DFT results

r2SCAN+rVV10 gives Fm-3m Pt(111) on P2/c NiWO4(120) a d_min (film–substrate) of 2.16 Å and an interfacial dipole of 0.261 eV.
r2SCAN+rVV10 predicts that BaTiO₃(210) (P4mm) with a Mo₂N(100) (I4₁/amd) overlayer has a d_min (film–substrate) of 1.98 Å and an interfacial dipole of 0.790 eV.
r2SCAN+rVV10 predicts that CdF₂(110) (Fm3̄m) with a TbMg(110) (Pm3̄m) overlayer has a d_min (film–substrate) of 1.98 Å and an interfacial dipole of 0.0307 eV.
r2SCAN+rVV10 gives CaO(100) (Fm3̄m) with an In(110) (I4/mmm) overlayer a d_min (film–substrate) of 2.64 Å and an interfacial dipole of 2.18 eV.
r2SCAN+rVV10 gives CdBr₂(0001) (P6₃mc) [4H polytype] with a MgAg(111) (Pm3̄m) overlayer a d_min (film–substrate) of 2.96 Å and an interfacial dipole of -0.0805 eV.
r2SCAN+rVV10 gives LaAlO₃(0001) (R3̄c) with a Ti(0001) (P6₃/mmc) overlayer, coincidence cell 3 a d_min (film–substrate) of 2.00 Å and an interfacial dipole of 1.97 eV.
r2SCAN+rVV10 predicts that BN(0001) (P6₃/mmc) with a Ga(100) (Cmce) overlayer, coincidence cell 2 has a d_min (film–substrate) of 3.40 Å and an interfacial dipole of 0.528 eV.
r2SCAN+rVV10 predicts that MgO(100) (Fm3̄m) with a MnPd(001) (P4/mmm) overlayer has a d_min (film–substrate) of 2.22 Å and an interfacial dipole of 2.97 eV.
r2SCAN+rVV10 predicts that PrOCl(001) (P4/nmm) with an YSb(100) (Fm3̄m) overlayer has a d_min (film–substrate) of 3.03 Å and an interfacial dipole of 0.593 eV.
r2SCAN+rVV10 gives GaF₃(011̄2) (R3̄c) with a Ti₆O(101̄0) (P3̄1c) overlayer a d_min (film–substrate) of 1.96 Å and an interfacial dipole of -2.92 eV.
r2SCAN+rVV10 predicts that Li₃Sb(100) (Fm3̄m) with a LaBi(100) (Fm3̄m) overlayer has a d_min (film–substrate) of 3.12 Å and an interfacial dipole of 0.868 eV.
r2SCAN+rVV10 predicts that Fm-3m Co2MnSi(110) on Pnma SrZrO3(001) has a d_min (film–substrate) of 1.89 Å and an interfacial dipole of 1.52 eV.
r2SCAN+rVV10 predicts that C(111) (Fd3̄m) with a TiSi(001) (Pnma) overlayer, coincidence cell 4 has a d_min (film–substrate) of 1.98 Å.
r2SCAN+rVV10 gives SrS(100) (Fm3̄m) with a VH₂(111) (Fm3̄m) overlayer a d_min (film–substrate) of 2.58 Å and an interfacial dipole of 1.26 eV.
r2SCAN+rVV10 gives Pb₂O₃(101̄) (P2₁/c) with a TbAs(100) (Fm3̄m) overlayer a d_min (film–substrate) of 1.85 Å and an interfacial dipole of -1.37 eV.
r2SCAN+rVV10 predicts that Ca₂Ta₂O₇(110) (Fd3̄m) with an IrO₂(100) (P4₂/mnm) overlayer has a d_min (film–substrate) of 2.00 Å and an interfacial dipole of 1.05 eV.
r2SCAN+rVV10 predicts that GaF₃(011̄2) (R3̄c) with a ZrMo₂(111) (Fd3̄m) overlayer has a d_min (film–substrate) of 2.23 Å and an interfacial dipole of -2.79 eV.
r2SCAN+rVV10 predicts that BN(0001) (P6₃/mmc) with a HfC(100) (Fm3̄m) overlayer has a d_min (film–substrate) of 3.53 Å and an interfacial dipole of 0.488 eV.
r2SCAN+rVV10 gives CaMg₂Bi₂(0001) (P3̄m1) with an Au(110) (Fm3̄m) overlayer a d_min (film–substrate) of 2.67 Å and an interfacial dipole of 1.49 eV.
r2SCAN+rVV10 gives MgCl₂(0001) (P3̄m1) with an AlN(0001)A (P6₃mc) overlayer a d_min (film–substrate) of 3.09 Å.
r2SCAN+rVV10 gives Cu₂O(110) (Pn3̄m) with a BaSnO₃(100) (Pm3̄m) overlayer, coincidence cell 2 a d_min (film–substrate) of 1.92 Å and an interfacial dipole of 0.181 eV.
r2SCAN+rVV10 gives HgF₂(111) (Fm3̄m) with a Co₂MnSi(111) (Fm3̄m) overlayer a d_min (film–substrate) of 1.96 Å and an interfacial dipole of -2.22 eV.
r2SCAN+rVV10 predicts that MgCl₂(0001) (P3̄m1) with a La(0001) (P6₃/mmc) overlayer has a d_min (film–substrate) of 3.42 Å and an interfacial dipole of 1.17 eV.
r2SCAN+rVV10 gives CdBr₂(0001) (P6₃mc) [4H polytype] with an Ag(100) (Fm3̄m) overlayer a d_min (film–substrate) of 3.07 Å and an interfacial dipole of 0.251 eV.